Computed values

Compound & Symmetry & System & Theory & Result \\
\hline
Zn$_9$Ga$_4$Te$_{11}$ & #25 & - & r²SCAN+rVV10 & mass per unit volume 5.60 g/cc; decomposition energy (negative if stable) 21 meV atom⁻¹; E$_{coh}$ 2.73 eV/atom \\
CuNi$_4$O$_5$ & #12 & - & r²SCAN+U & formation enthalpy -1.11 eV/atom \\
Ca$_2$HfO$_4$ & #55 & temperature: 300 & Boltzmann equation in the hybrid HSE06 & average lattice thermal conductivity at 300 K from the Boltzmann transport equation (HSE06) 8.62 W/(m K); HSE06-BTE phonon thermal conductivity at 300 K, minimised over all directions 5.68 W/(m K); κ$_{ph}$ anisotropy ratio (max/min, 300 K, HSE06-BTE) 2.46; mean frequency-normalised phonon linewidth at 300 K from HSE06 Boltzmann transport 2.03 %; relative weight of the Wigner coherence term in κ$_{lat}$ at 300 K (BTE with the HSE06 hybrid functional) 4.63 % \\
ordered Sn$_{0.5}$Ge$_{0.5}$Se$_2$ & #82 & - & r²SCAN+rVV10 & atomic volume 28.8 A^3/atom \\